Calculated properties

Crystal; Symmetry; System; Functional; Remark; Result
TaN; P-62m; dissolved Mo, rich limits set by the pure elements or spontaneous vacancies, ignoring other compounds; optB86b-vdW on r²SCAN geometries; "the same calculation in r2SCAN missed its lab check; may not be converged with the cell's size; this route is in doubt"; "Ta-rich equilibrium activation enthalpy of diffusion via V_Ta, with its most stable site as the zero of energy 6.74 eV; N-rich equilibrium activation enthalpy of diffusion via V_Ta, with its most stable site as the zero of energy 4.06 eV"
Si(110) with adsorbed H covering the rest of the surface; -; "band of the rock of GeH3 bonded to Si (mixed with the motion of the slab's own bonds; 2 modes per cell) at the reacting site before the step GeH3* → GeH* + H2(g) (at two bonded surface atoms (Si-GeH3 and Si-H)), supercell cross-section 1.3 nm²"; rev-vdW-DF2; not checked against measurements; surface-normal component of the infrared intensity per cell 1.7 km/mol
amorphous indium gallium zinc oxide with an atomic ratio of In:Ga:Zn = 4:1:1; -; "O atom (bonded to 3 In; 3.71 Å from the defect) at an O vacancy with one H 4.2 Å away (charge -1; as H on metal; the missing O was bonded to 1 In and 2 Ga; the metals nearest to the vacant site are Zn at 1.7 Å, In at 1.8 Å, In at 2.3 Å, In at 2.4 Å and Ga at 3.5 Å)"; HSE06 on r²SCAN geometries; "such values missed their lab check; a learned potential made the glass; metals trap two of the electrons, and in HSE06 such forms are almost never as stable as charge +1"; oxygen-17 quadrupolar coupling C_Q 5.73 MHz
β-silicon nitride; -; Mg-on-Si substitution adjacent to a P-on-Si substitution, charge +1, spin 1, about C1 symmetry, nucleus: Si with 4 N at 1.71 to 1.74 Å, 1.74 Å from the atom with the most spin; DFT-HSE06; -; "spin-up minus spin-down electron count in the atom's Voronoi cell 0.005 electrons; s-orbital spin population in the atom's PAW sphere -0.003 electrons; p contribution to the site's PAW-sphere spin magnetisation -0.007 electrons; d-orbital spin population in the atom's PAW sphere 0.008 electrons"
rutile SnO2; P42/mnm; Os on Sn's site, net spin 0 μB at charge +2 and 1 μB at charge +1, in a metastable form at charge +1; HSE06 + one-dimensional multiphonon theory; "a lower electronic state was found; other routes probably dominate; depends on where the coupling is taken; such values missed their lab check badly, and real capture can be far faster"; "electron trapping cross-section at 300 K, direct multiphonon mechanism, trap charge +2 before capture 3.2e-20 cm²; electron trapping cross-section at 150 K, direct multiphonon mechanism, trap charge +2 before capture 2.4e-20 cm²; electron trapping cross-section at 450 K, direct multiphonon mechanism, trap charge +2 before capture 5.7e-20 cm²; nonradiative electron capture coefficient at 300 K, direct multiphonon emission, for a center initially in charge state +2 7.7e-13 cm³/s; activation energy of the electron capture cross-section near 300 K, charge state +2 0.03 eV"
chlorinated monoclinic HfO2(-111) (2.3 terminal Cl nm⁻², 6.9 bridging Cl nm⁻²); -; recoil ejection of Cl from the surface, Cl atom 0.47 Å below the topmost atom, with 3 Cl-Hf bonds to the surface, recoil along the outward surface normal, 1.31 nm² cell, 0 K; r²SCAN+rVV10 on r²SCAN geometries; not checked against measurements; energy to remove a neutral Cl atom to infinity without relaxation 5.24 eV
junction of two fcc Ir(111) electrodes with 3.5 H atoms per nm² between them; -; bottom layer named first, in-plane close-packed rows parallel, upper lead aligned with lower lead; PBEsol + spin-orbit coupling + Landauer transport; "the same calculation in r2SCAN missed its lab check on sharp joins of pure metals; an idealized interface"; "RA 0.173 fΩ m²; average reflection probability R 23.9 %; Landauer conductance divided by cross-sectional area 1.378 ×10¹⁵ S/m²"
regular Si-N bond near the interface of nitrided SiO2 on the polar faces of 4H-SiC; -; 1.6 Å into the amorphous SiO2 from interface 1, the Si face, (0001), of 4H-SiC against nitrided SiO2, total charge 0, reaction: Si-N + H2O → Si-OH + H-N; HISS; "one path at one site in one model; may include a change elsewhere in the stack; not checked against measurements"; "energy change from the isolated neutral site and gaseous H2O to the initial state -0.13 eV; apparent activation energy relative to the separated neutral site and gas-phase H2O 1.25 eV; final-state energy relative to the isolated neutral site and gas-phase H2O 0.15 eV"
bixbyite In2O3; Ia-3; N on O's site next to Zn on In's site, charge +2, spin 1, on the In site with 6 O at a mean 2.19 Å, about C1 symmetry, nucleus: In with 5 O at 2.09 to 2.18 Å, 2.68 Å from the atom with the most spin; r²SCAN on HSE06 geometries; -; "C_Q(¹¹⁵In) 286 MHz; spin-up minus spin-down electron count in the atom's Voronoi cell 0.014 electrons"
initially bare Si-Co-Si-trilayer-terminated CoSi2(111) after adsorption of 0.9 I per nm²; -; reaction HI(g) → I(surface) + 1/2 H2(g), 1.10 nm^2 surface supercell; r²SCAN+rVV10; not checked against measurements; average ΔE of reaction over the coverage range from zero to the present coverage -1.62 eV
HF-induced splitting of Ge(SiH3)(OH)2-SiH3 (SiGe model cluster) at its Ge–Si bond under aqueous conditions; -; extra explicit waters: 6, etchant: 1 M, mechanism: associative; ωB97M-V/SMD//B3LYP-D4; this method missed its lab check; "electronic energy ΔE of the prereaction complex referenced to the free reactants -53.6 kJ/mol; electronic energy ΔE of the first TS (formation of the germanium-fluorine bond) with the isolated reactants as zero -20.1 kJ/mol; first-intermediate (adduct) electronic energy relative to the free reactants -27.5 kJ/mol; TS2 electronic energy (Ge-Si bond breaks, vs. free reactants) 73.3 kJ/mol; INT2 electronic energy relative to infinitely separated reactants (bond broken, new substituent on the central atom) 74.5 kJ/mol; ΔE(TS3) vs. separated reactants (2 H transfers) 93.6 kJ/mol"
Mo3Si (trimolybdenum silicide); #223; one S atom captured by the Mo monovacancy, S with 6 Mo and 3 Si neighbors, including Mo vacancy formation, chemical potentials from gaseous S2 for S and the pure element for Mo; DFT-r2SCAN; not checked against measurements; "solution energy without ZPE correction 1.56 eV; ZPE-corrected solution energy 1.58 eV"
amorphous indium gallium zinc oxide with an atomic ratio of In:Ga:Zn = 1:1:2; -; "In atom (with a share of the trapped electrons; neighbours O at 2.13, 2.18, 2.24 and 2.39 Å; nearest metal Ga at 2.73 Å; 1.68 Å from the defect) at an O vacancy (charge 0; the missing O was bonded to 2 In and 1 Ga; nearest metals Ga at 1.5 Å, In at 1.7 Å, In at 2.2 Å, Ga at 3.3 Å and Ga at 3.5 Å)"; LAK ΔSCF on r²SCAN geometries; "not checked against measurements; a learned potential made the glass"; XPS chemical shift ΔE_b of the In 3d level relative to its mean in the defect-free film -0.29 eV
4H-silicon carbide; #186; Al-on-Si substitution adjacent to a Ge-on-Si substitution, hh configuration (hexagonal Si site + hexagonal Si site), total magnetic moment 1 μB for q = 0 and 0 μB for q = -1; HISS; "the pair isn't bound at some charges; from an extrapolated curve; such values missed their lab check"; "E(q = 0, R_eq of q = -1) − E(q = 0, R_eq of q = 0) 0.30 eV; Huang–Rhys factor on the q = 0 potential energy surface, starting from the q = -1 structure 4.5"
a-HfO2 and a-SiO2 between two TiN(001) electrodes (+1.7 O/nm²); -; "Si atom (bonded to 3 O at 1.66 to 1.69 Å and 1 Ti at 2.87 Å; 1.1 Å from the defect's centre; 3.0 Å into the amorphous SiO2 from the electrode's outer plane) at an O vacancy (2.0 Å into the amorphous SiO2 from the electrode's outer plane) in a stack"; LAK ΔSCF on r²SCAN geometries; "atoms' shifts narrowly missed their lab check; one small model of the interface; the stack has a lower, rebuilt form; the frozen core made Si's shifts 12% too large in test molecules"; E_B(Si 2p, with defect) − E_B(Si 2p, same atom without defect) -1.77 eV
amorphous indium gallium zinc oxide with an atomic ratio of In:Ga:Zn = 2:1:3; -; "In atom (neighbours O at 2.08, 2.19, 2.20, 2.28, 2.29 and 2.48 Å; nearest metal Zn at 3.05 Å), quenched structure 6, no defects"; HSE06 ΔSCF on r²SCAN geometries; "not checked against measurements; a learned potential made the glass"; XPS chemical shift ΔE_b of the In 3d level relative to its mean in the defect-free film 0.26 eV